Calculated properties

We ran LAK on r2SCAN geometries on a Ga atom (bonded to 4 O; 2.45 Å from the defect) at interstitial H (charge -1; as a hydroxyl; nearest metals Zn at 2.3 Å, Zn at 2.4 Å, Ga at 2.4 Å, Zn at 2.7 Å and Zn at 2.9 Å) in amorphous In-Ga-Zn oxide (In:Ga:Zn = 1:3:6) (remark: such values missed their lab check; a learned potential made the glass; metals trap two of the electrons, and in HSE06 such forms are almost never as stable as charge +1; the sign means little, as η is near 1) and found that its ⁷¹Ga QCC (C_Q) is -12.9 MHz.
When the gas-phase dissociative ionization e⁻ + ZrF3(NMe2) → ZrF2(NMe2) + F⁺ + 2 e⁻ is calculated with B2GP-PLYP-D3(BJ)//ωB97X-D3(BJ) (remark: not checked against measurements), the 0 K thermochemical threshold energy is 24.01 eV.
We ran r2SCAN+rVV10 on Sn(NMe2)4 adsorbed on Si(111), with one CH3 on each top Si atom (coverage 0.87 per nm², intact) and found that its closest nonbonded H···H contact between adsorbate and surface is 2.34 Å and its largest change in Sn-N bond length on adsorption is 0.016 Å.
We ran harmonic transition-state theory on optB88-vdW//rev-vdW-DF2 on the reaction Ta(HCl)NCl* → TaNCl* + HCl* on N-terminated ε-TaN(10-11) (remark: the same calculation in rev-vdW-DF2 missed its lab check on barriers; a reactant or product has no intact minimum) and found that its lg(k_fwd/s⁻¹) at 200 °C is 9.6, its lg(k_fwd/s⁻¹) at 300 °C is 10.2 and its lg(k_fwd/s⁻¹) at 400 °C is 10.7.
When tetrakis(dimethylamido)hafnium adsorbed on a full inhibitor layer of 1,2,4-triazole (bound by triazole + OH* → C2H2N3* + H2O; 4.2 per nm²) on a-HfO2 with a surface OH coverage of 6.7 per nm² (1.19 nm² cell) is calculated with transition-state theory on rev-vdW-DF2//r2SCAN+rVV10 (remark: not checked against measurements; one patch of a glass that a learned potential made; with estimated vibrations), the kB T² d ln k_des/dT for molecular desorption at 250 °C is 1.09 eV, the log10(k_des/s⁻¹) for molecular desorption at 150 °C is 9.1 and the log10(k_des/s⁻¹) for molecular desorption at 250 °C is 11.6.
When a surface N atom (bonded to H and Si, and to Ta of the adsorbate; donating an H bond to N; 0.1 Å above the adsorbate-free surface's top heavy atom) beside intact adsorbed TaCl5 on (0001) surface of β-Si3N4 with NH2 and NH coverages of 6.0 and 6.0 nm⁻² (coverage 0.67 per nm²) is calculated with HSE06 ΔSCF on r2SCAN+rVV10 geometries (remark: its lab check passed, but had no case like this; a bond of the surface opens), the binding energy Eb of the nitrogen 1s level with respect to the vacuum level of the surface without adsorbates (calibrated to one measured line) is 400.53 eV and the N 1s binding energy shift relative to the substrate peak is 0.09 eV.
We ran B3LYP-D4/C-PCM on the second transition state in the aqueous cleavage of the Sb-O bond of Sb(OH)2-OSb(OH)2 (a cluster model of the native oxide of a III-V compound of Sb) by acid hydrolysis with H3O⁺ (3 further explicit waters, etchant at 1 mol/L, associative path; at this point: H transfer) and found that its Sb–O(leaving group) distance is 2.052 Å and its absolute value of the imaginary frequency is 521 1/cm.
When the reaction CH3CH* → CH3C* + H* on Ni(111) is calculated with optB88-vdW//rev-vdW-DF2 (remark: the same calculation in rev-vdW-DF2 missed its lab check), the transition-state energy relative to the adsorbed reactant is 0.18 eV.
We ran PBEsol on wurtzite AlN with In on 8.33% of the cation sites ((0001) film at +1% biaxial strain, one quasi-random Al44In4N48 cell) (remark: not checked against measurements) and found that its lattice parameter a is 3.178 Å and its lattice constant c is 5.016 Å.
When atomic I adsorbed on Si-terminated ZrSi2(021) (axes c < a < b) is calculated with detailed balance with unit sticking on optB88-vdW//rev-vdW-DF2 (remark: the same calculation in rev-vdW-DF2 missed its lab check on binding energies), the desorption rate constant at 200 °C, log10(k/s⁻¹) is -17.2, the desorption rate constant at 300 °C, log10(k/s⁻¹) is -11.8 and the desorption rate constant at 400 °C, log10(k/s⁻¹) is -8.0.
We ran rev-vdW-DF2//r2SCAN+rVV10 on the removal of one surface atom as AsCl3(g) on initially bare GaAs(110), after adsorbing 8.9 Cl per nm² (1.35 nm² cell) (remark: not checked against measurements; a rebuilt layer, which a real surface needn't reach; an upper bound) and found that its lowest removal energy found among the sites, with any ligands supplied by the surface is 3.01 eV.
We ran r2SCAN-D4//ωB97X-D3(BJ) on the gas-phase dissociative ionization e⁻ + BiMe → Bi⁺ + CH3 + 2 e⁻ (remark: not checked against measurements; an atom's spin-orbit lowering may be too small) and found that its 0 K thermochemical threshold energy is 9.14 eV.
We ran r²SCAN on the Σ9 (114)[1-10] symmetric tilt grain boundary in CsCl-type IrAl and found that its closest Al-Al approach is 2.66 Å, its shortest aluminum-iridium distance is 2.45 Å and its closest Ir-Ir approach is 2.68 Å.
When the second transition state in the aqueous cleavage of the Ge-O bond of Ge(OH)2F-OGe(OH)3 (a cluster model of GeO2) by acid hydrolysis with H3O⁺ (3 further explicit waters, etchant at 1 mol/L, associative path; at this point: H transfer) is calculated with B3LYP-D4/C-PCM, the Ge–O(leaving group) distance is 1.790 Å and the absolute value of the imaginary frequency is 532 1/cm.
When an H atom (neighbours In at 1.91 Å (which has 3 O), Zn at 1.99 Å (4 O), Zn at 2.07 Å (4 O); nearest O at 2.47 and 2.48 Å) at an O vacancy holding one H (charge 0; as H on metal; the missing O was bonded to 3 In; nearest metals In at 2.0 Å, In at 2.0 Å, In at 2.7 Å, In at 3.4 Å and In at 3.5 Å) in indium zinc oxide (amorphous, 2 In per 1 Zn) is calculated with HSE06 on r2SCAN geometries (remark: not checked against measurements; a learned potential made the glass; it may ionize in a larger cell; this form is never the stable one in HSE06), the one-third of the trace of the ¹H hyperfine tensor is 44.3 MHz, the ¹H hyperfine coupling tensor principal component (smallest in magnitude) is 42.9 MHz, the ¹H HFCC (intermediate-magnitude principal component) is 43.3 MHz and the largest-magnitude principal value of the ¹H hyperfine tensor is 46.6 MHz.
We ran optB88-vdW//rev-vdW-DF2 on the reaction Al(N(CH3)2)3* + Ti(N(CH3)2)2Cl2* → Al(N(CH3)2)3Cl* + Ti(N(CH3)2)2Cl* on Al-terminated Al3Ti(110) (remark: this method puts whole depositions too far uphill) and found that its reaction energy with each species adsorbed separately is 0.21 eV.
We ran r2SCAN+rVV10 on the reaction RuO4 → RuO3* + O* (dissociative adsorption) on Cu(111) clean surface (0.88 nm² cell) (remark: not checked against measurements; a structure isn't fully relaxed) and found that its reaction energy relative to the separated reactants is -3.01 eV.
We ran HSE06 on r2SCAN geometries on an In atom (bonded to 5 O; 3.23 Å from the defect) at an O vacancy holding one H (charge -1; as H on metal; the missing O was bonded to 2 In and 1 Zn; nearest metals Ga at 1.1 Å, Zn at 1.8 Å, Zn at 2.0 Å, In at 3.3 Å and Zn at 3.4 Å) in amorphous 3:1:1 indium-gallium-zinc oxide (remark: such values missed their lab check, which had only other elements; a learned potential made the glass; it may ionize in a larger cell; metals trap two of the electrons, and in HSE06 such forms are almost never as stable as charge +1) and found that its QCC C_Q for In-115 is 180 MHz.
We ran PBE0-D3(BJ) on r2SCAN+rVV10 geometries on the reaction Si-N + H2O → Si-OH + H-N of one molecule with one Si-N bond in hydrogenated amorphous silicon nitride (a-SiN:H, 20 at.% H, Si44N62H26 supercell) (mean over 3 typical bonds) (remark: barely checked against measurements; the glass is a bond-switching model; probably about 0.2 eV too low, to judge by coupled cluster on molecules; many such bonds gave no path; at some sites the attacked bond doesn't fully break) and found that its Ea (from the molecule's lowest state next to the bond) is 1.95 eV.
When TS2 for Si–O bond cleavage in Si(OH)2F-OSi(OH)3 (SiO2 cluster model) by aqueous H2F3⁻ (3 further explicit waters, etchant at 1 mol/L, associative path; at this point: H transfer) is calculated with ωB97M-V/SMD//B3LYP-D4, the Si-O Wiberg bond order (bond to the leaving group) is 0.40, the partial charge on the central Si from IAO population analysis is 1.97 e and the net atomic charge of the leaving O from IAO population analysis is -0.91 e.
We ran r2SCAN+rVV10//rev-vdW-DF2 on Hf(N(CH3)2)Cp adsorbed on Si-terminated HfSi(210) (axes b < c < a) (remark: the same calculation in rev-vdW-DF2 missed its lab check) and found that its formation energy taking Hf(s), CH4(g), NH3(g) and H2(g) as the reference states is 5.08 eV.
When the aqueous Ge(OH)3-OGe(OH)3 + H2SO4 reaction (Ge–O cleavage, GeO2 cluster model) (3 further explicit waters, etchant at 1 mol/L, its parts already together, associative path) is calculated with ωB97M-V/SMD//B3LYP-D4 (remark: this method missed its lab check), the ΔE‡_elec(gas) contribution to ΔG‡ (25 °C) is -124.7 kJ mol⁻¹, the continuum solvation contribution to the Gibbs energy of activation at 25 °C is 72.7 kJ mol⁻¹, the ZPE correction to the activation free energy at 25 °C is 19.7 kJ mol⁻¹, the finite-temperature enthalpy correction to the Gibbs free energy barrier (without ZPVE) at 25 °C is -5.1 kJ mol⁻¹ and the -TΔS term in the Gibbs free energy barrier at 25 °C is 71.5 kJ mol⁻¹.
We ran ωB97X-D3(BJ) on gaseous SnF4(OMe2) (name: (dimethyl ether)tetrafluorotin) and found that its tin–fluorine distance (centre to ligand) is 1.905 Å, its R_Sn–O is 2.234 Å, its smallest ∠(F–Sn–F) is 98 degrees, its maximum F-Sn-F angle is 120 degrees, its smallest F–Sn–O bond angle is 81 degrees and its largest ∠F–Sn–O is 180 degrees.
We ran ωB97X-D3(BJ) on gaseous ClF⁻ (doublet, anion of: chlorine monofluoride) and found that its zero-point energy EZP is 0.021 eV and its harmonic frequency ωe is 337 1/cm.